Sc3AsP2 (P-3m1), (10-12) surface plane, Sc3AsP2-terminated, with Sc3AsP2 beneath / r2SCAN / vacuum work function: 4.36 eV
NbPd3Zn2 intermetallic (P4/mmm), (001) surface plane, Pd-terminated, with Nb beneath / r2SCAN / vacuum work function: 4.23 eV
paolovite (SnPd2), (101) surface plane, Sn-terminated, with Pd and 2 Pd beneath / r2SCAN / vacuum work function: 4.62 eV
ZrAuIn intermetallic (F-43m), (311) surface plane, Au-terminated, with Zr beneath / r2SCAN / vacuum work function: 3.57 eV
V3Fe intermetallic (Pm-3n), (110) surface plane, V-terminated, with V and Fe beneath / r2SCAN / vacuum work function: 4.21 eV
Sc5Ga3 intermetallic (C2/m), (110) surface plane, Sc2Ga2-terminated, with 2 Sc beneath / r2SCAN / vacuum work function: 3.66 eV
IrIn3 intermetallic (Pnma), (100) surface plane, In-terminated, with Ir beneath / r2SCAN / vacuum work function: 4.13 eV
skutterudite RhAs3, (110) surface plane, terminated by 2 As, with Rh2As2 beneath / r2SCAN / vacuum work function: 5.04 eV